amorphous HfO₂ surface with F at an areal density of 6.7 atoms/nm², surface Hf atom (bonded to 5 O and F, and to Cl of the adsorbate; 3.4 Å below the adsorbate-free surface's top heavy atom) beside intact adsorbed SiCl4, adsorbed at a surface density of 0.84 × 10¹⁴ per cm² by PBEsol ΔSCF on r²SCAN+rVV10 geometries (remark: its lab check passed, but had no case like this; one small patch, and a learned potential made the glass; the surface is metastable, as it has a lower form; its calibration, in a metal, may not carry over; at best metastable, as a reacted form is lower; less sure for a transition metal in a compound) => Hf 4f7/2 binding energy (referenced to the vacuum level of the adsorbate-free surface, calibrated to one measured line) 22.21 eV